Computed values

Calculations on the (110) surface of ZnGeN2 in I-42d (6.4 Å film) with PBEsol yield an E_surf of 1.8 J/m^2.

With PET-OMat-S (machine-learned potential), we obtain for BaAg2HfSe4 (001) in I222, No. 23 (film thickness 4.2 Å) an E_surf of 0.2 J/m^2.

Calculations on the (100) surface of Li2AcBS4 in I-42m (15.8 Å film) with r2SCAN+D3(BJ)-ATM yield an E_surf of 0.9 J/m^2.

With optB88-vdW, we obtain for GaSn2Sb (110) in I-42d, No. 122 (film thickness 6.7 Å) (remark: doubtful: it includes the strain energy of another functional's geometry) an E_surf of 0.6 J/m^2.

With r²SCAN, we obtain for Ca5S4Se (100) in C2/m, No. 12 (film thickness 11.6 Å) an E_surf of 1.4 J/m^2.

Calculations on Ag3SeF2 (010) in Immm, No. 71 (film thickness 7.7 Å) with LDA yield an E_surf of 0.5 J/m^2.

With r²SCAN, we obtain for Sc5MnCu4 (110) in P4/mmm, No. 123 (film thickness 6.7 Å) an E_surf of 1.4 J/m^2.

Calculations on the (110) surface of Ta3MnRu2 in P4/mmm (6.4 Å film) with r²SCAN yield an E_surf of 2.7 J/m^2.

Calculations on the (110) surface of TaNbWMo in P4mm (6.8 Å film) with r2SCAN+SOC (remark: doubtful: it includes the strain energy of another functional's geometry) yield an E_surf of 3.0 J/m^2.

Calculations on the (11-20) surface of KAuCl2 in P63/mmc (12.4 Å film) with PBEsol yield an E_surf of 0.1 J/m^2.

With r²SCAN, we obtain for Pd2Ni (001) in I4/mmm, No. 139 (film thickness 5.4 Å) (remark: doubtful: it includes the strain energy of another functional's geometry) an E_surf of 1.6 J/m^2.

Calculations on W5Ag3 (100) in Immm, No. 71 (film thickness 8.3 Å) with MS1 (remark: doubtful: it includes the strain energy of another functional's geometry) yield an E_surf of 2.6 J/m^2.

With r2SCAN+D3(BJ), we obtain for Pd4Cu5 (110) in I4/mmm, No. 139 (film thickness 11.3 Å) an E_surf of 2.2 J/m^2.

With PBEsol, we obtain for AuAgIn4 (101) in P4/mmm, No. 123 (film thickness 15.1 Å) an E_surf of 0.7 J/m^2.

With SevenNet-l3i5 (machine-learned potential), we obtain for the (001) surface of V11Mo in Immm (19.0 Å film) an E_surf of 2.5 J/m^2.

Calculations on TiPd (110) in P4/mmm, No. 123 (film thickness 9.9 Å) with PBEsol yield an E_surf of 2.2 J/m^2.